First-principles data

formula  space group  theory  result
Li2Zn3Mo4N8  #164  DFT-HSE06  theoretical lowest direct bandgap 2.31 eV
Mg2Ga5  #139  DFT-r2SCAN  root-mean-square Fermi speed ⟨v_F²⟩^(1/2) 9.10 10⁵ m/s; ratio of the second-smallest to the smallest plasma frequency 1.4
Na3AuN4  #123  DFT-r2SCAN  ρ 4.71 g cm⁻³; E_coh 3.37 eV per atom; electronic DOS g(E_F) 0.459 per eV per atom
ordered Hf0.5Ti0.5Si  #38  DFT-r2SCAN  r2SCAN electron-phonon resistivity at 300 K in the lowest-resistivity direction 13.76 micro-ohm cm; maximum-to-minimum directional resistivity ratio from the r²SCAN functional 1.26; Ziman resistivity ρ_e-ph at T = 77 K (r²SCAN) 1.59 micro-ohm cm; r2SCAN phonon-limited TCR at 300 K 0.404 % per K; r2SCAN Drude scattering time τ at 300 K 28.3 fs; r2SCAN plasma frequency 3.29 eV
LiIn2  #63  DFT-r2SCAN  ρ 5.72 g cm⁻³; energy above the lowest-energy combination of other phases 9 meV per atom; E_coh 2.39 eV per atom; electronic DOS g(E_F) 0.15 per eV per atom
KPd2Se3  #166  r2SCAN+rVV10  static dielectric constant κ 13.5
RbCdP  #194  DFT-HSE06  theoretical lowest direct bandgap 0.89 eV; ρ 4.17 g cm⁻³; energy above the lowest-energy combination of other phases -67 meV per atom
Li2Be2O3  C2/m  DFT-r2SCAN  ΔE_f -2.52 eV per atom
TiBH  #63  DFT-r2SCAN  magnetic moment 0.00 Bohr magnetons per atom
La2MgSi2I2  #71  r2SCAN+rVV10  average volume per atom 28.9 Å³/atom
double perovskite strontium aluminum niobate  -  r2SCAN+rVV10, averaged at 300 K  average effective mass of holes 1.76 m0
Ni3Tl2Se2  #166  DFT-r2SCAN  ΔE_f -0.23 eV per atom